DFT results

Ti5Ru7Sb3 in R3m by r²SCAN (remark: the magnetic order is undecided) => maximum local moment m_max 0.15 Bohr magnetons, saturation magnetisation μ_0M_s 0.02 T, absolute spin polarisation at the Fermi level 63 %, energy gain of the FM state over the most stable alternative spin configuration 3 meV per magnetic atom